GGA-PBE predicts that KBiTe2 in R-3m (on the lattice of TlBiTe2) has a shear modulus (Hill average) of 16.21 GPa, a Young's modulus (Hill average) of 41.37 GPa, an elastic constant C11 of 55.93 GPa, an elastic constant C12 of 15.94 GPa and an elastic constant C13 of 23.04 GPa.